{"formula": "Co11Ga", "sg": "P-3m1", "case": "compare: mixture", "xc": "PBEsol", "volume calculated with the PBEsol functional [Å³ per atom]": 10.58, "PBEsol formation enthalpy ΔH_f at 0 K [eV per atom]": -0.030, "maximum atomic moment m_max at the PBEsol level [Bohr magnetons]": 1.65}
{"formula": "HgNaO4V", "sg": "Imma", "case": "compare: mixture", "xc": "PBEsol", "volume calculated with the PBEsol functional [Å³ per atom]": 13.44, "PBEsol formation enthalpy ΔH_f at 0 K [eV per atom]": -1.720}
{"formula": "K4Hf3Ti9N16", "sg": "Pm", "case": "compare: mixture", "xc": "PBEsol", "volume calculated with the PBEsol functional [Å³ per atom]": 11.50, "PBEsol formation enthalpy ΔH_f at 0 K [eV per atom]": -1.466}
{"formula": "CuMg4O5", "sg": "Pnnm", "case": "compare: mixture", "xc": "PBEsol", "volume calculated with the PBEsol functional [Å³ per atom]": 9.43, "PBEsol formation enthalpy ΔH_f at 0 K [eV per atom]": -2.293, "maximum atomic moment m_max at the PBEsol level [Bohr magnetons]": 0.38}